Relaxed structures from a DFT study of interstitial H in amorphous In-Si oxide (In:Si = 5:1)

They can include metastable forms and reference structures, such as a clean host or a free molecule. Learned potentials proposed many of the starting structures, and made any amorphous part.

A periodic cell (HIn50O95Si10, charge -1), relaxed in HSE06:
156
Lattice="12.5959 0 0 0 12.5959 0 0 0 12.5959" pbc="T T T"
O 0.864 2.893 0.102
O 1.074 6.578 0.094
In 7.433 2.918 0.21
O 8.024 7.31 0.17
O 2.609 9.085 0.249
In 7.947 9.553 0.231
In 9.414 0.406 0.307
In 6.393 5.961 0.34
O 11.095 1.8 0.393
Si 0.108 1.537 0.491
O 4.555 7.047 0.551
O 9.987 9.143 0.611
O 3.016 4.314 0.848
O 0.021 9.962 0.813
O 9.033 4.133 0.853
In 10.15 6.913 0.962
In 4.555 9.294 0.981
O 4.776 11.487 1.256
O 11.582 4.894 1.389
O 6.214 4.087 1.523
In 1.101 4.923 1.535
In 1.097 8.191 1.56
O 2.209 11.767 1.712
O 8.116 1.595 1.763
O 0.502 1.21 2.029
In 4.386 3.244 2.05
O 3.811 1.324 2.082
Si 3.686 12.346 2.105
O 9.72 11.792 2.186
O 11.715 7.77 2.272
O 7.368 9.533 2.315
In 11.016 9.912 2.337
O 6.376 6.503 2.551
In 10.091 4.19 2.684
O 2.102 6.592 2.732
In 4.237 6.601 2.717
O 9.386 6.332 2.804
O 4.328 8.723 2.905
O 0.904 3.603 3.238
Si 7.714 1.989 3.279
Si 0.246 2.14 3.304
In 7.991 11.273 3.298
In 7.814 7.812 3.39
O 1.428 9.236 3.401
O 11.223 2.205 3.525
O 11.99 11.373 3.493
O 6.128 2.152 3.566
In 1.401 11.248 3.637
O 4.474 4.688 3.653
O 3.589 11.825 3.689
O 8.383 3.448 3.771
In 6.699 4.8 3.867
O 9.742 8.884 3.874
O 6.151 11.756 3.93
In 10.554 0.172 3.988
In 10.947 7.018 4.12
O 8.421 0.891 4.222
In 4.885 10.15 4.239
O 0.922 1.217 4.503
O 10.887 4.764 4.589
In 2.043 7.741 4.635
In 5.2 0.721 4.872
O 7.583 6.476 4.96
O 0.237 6.89 5.138
O 9.146 11.326 5.1
O 3.915 6.979 5.157
In 0.349 4.606 5.255
O 6.392 9.243 5.29
O 3.462 1.679 5.394
Si 2.059 0.994 5.656
O 3.307 9.61 5.692
O 6.113 4.158 5.84
O 1.99 11.917 5.774
O 10.573 0.983 5.914
In 10.029 3.23 5.886
In 4.314 5.063 5.887
In 9.943 9.61 5.891
O 11.956 10.194 6.073
O 10.539 7.536 6.193
H 2.028 4.061 6.41
In 8.473 0.259 6.484
O 4.501 11.767 6.526
O 6.382 1.031 6.555
Si 3.108 10.974 6.618
In 8.644 6.792 6.661
Si 6.842 9.583 6.801
O 11.824 3.242 7.006
O 2.821 4.158 6.986
O 9.273 4.861 7.013
O 8.23 8.771 6.994
O 1.486 1.532 7.062
In 4.045 8.019 7.091
O 8.663 2.325 7.179
In 12.439 7.386 7.197
O 7.196 11.099 7.229
O 2.046 7.414 7.32
In 11.996 1.134 7.373
In 6.613 2.94 7.448
Si 11.89 10.385 7.666
O 5.707 9.009 7.845
O 4.439 6.136 7.897
O 10.321 10.144 8.031
O 2.727 10.544 8.077
O 12.374 11.836 8.201
In 5.784 12.385 8.249
In 2.928 2.473 8.336
O 0.112 9.139 8.31
O 9.101 12.591 8.519
Si 8.863 4.873 8.595
O 12.478 5.854 8.575
O 4.825 3.436 8.734
O 7.288 4.542 8.709
In 2.261 5.798 8.736
O 9.037 6.47 8.847
In 12.052 3.783 9.026
O 4.04 0.746 9.069
O 6.879 1.586 9.189
O 11.41 1.666 9.347
In 9.059 1.828 9.438
O 1.665 3.776 9.372
O 9.787 3.896 9.482
In 1.893 9.278 9.451
In 5.517 5.464 9.616
In 9.095 10.876 9.555
O 1.615 0.851 9.806
O 6.046 11.261 9.963
O 3.788 8.567 10.13
In 5.831 9.116 10.098
O 1.453 7.323 10.151
In 12.361 12.547 10.242
Si 3.07 0.633 10.421
O 6.508 7.107 10.414
In 5.523 2.479 10.493
O 8.168 9.361 10.536
O 3.464 5.418 10.575
O 10.932 8.208 10.556
In 8.804 7.353 10.695
O 0.699 10.515 10.71
In 12.18 6.536 10.755
O 12.232 4.43 10.979
O 10.539 11.599 11.046
O 3.489 2.096 11.102
O 6.273 4.341 11.404
O 3.387 11.995 11.394
O 8.94 2.011 11.521
In 2.296 3.768 11.462
O 10.223 6.024 11.703
In 2.987 7.204 11.658
In 11.437 9.794 11.685
In 5.873 11.956 11.98
O 0.442 0.218 12.229
O 6.031 1.427 12.176
In 10.639 3.874 12.175
O 5.925 9.705 12.171
In 1.725 11.049 12.458
O 7.904 11.64 12.546
